formula	space group	case	theory	volume [Å³ per atom]
ScNbMo2Fe2	Imm2	-1% uniaxial strain along [010]	GGA-PBE	15.4
InAgP2C2	P-3m1, no. 164	under an applied pressure of 3 GPa	GGA-PBE	14.5
Pt2Ni2GeSi3	Pm, no. 6	-	GGA-PBEsol	13.7
Ga2CS	R3m, no. 160	-	r2SCAN+rVV10	15.9